Computed values

Task: estimate the HSE06 + transition-state theory with a kT/h prefactor result for an O vacancy near the interface of amorphous Al2O3 on amorphous InGaZn4O7 (0.1 Å into the amorphous Al2O3 from interface 1, total charge +1, reaction: H in the O vacancy → the vacancy + H on a nearby anion) (remark: one path at one site in one model; not checked against measurements).
Answer: log10 of the zero-point-energy-corrected forward reaction frequency in Hz (s⁻¹) at 125 °C -5.8, log10 of the zero-point-energy-corrected forward reaction frequency in Hz (s⁻¹) at 400 °C 2.1, log10 kr (s⁻¹, ZPE-corrected, T = 125 °C) 2.7 and log10 kr (s⁻¹, ZPE-corrected, T = 400 °C) 7.1